Simulation summary

SrCuPtGe2 [I-4m2], Bi substituting for Ge, 1 in 10; r²SCAN+SOC (remark: doubtful: it includes the strain energy of another functional's geometry); substitution energy 0.13 eV
Hf2TlC MAX phase, Ag_{Tl}, 1 in 8; r²SCAN; substitution energy 0.97 eV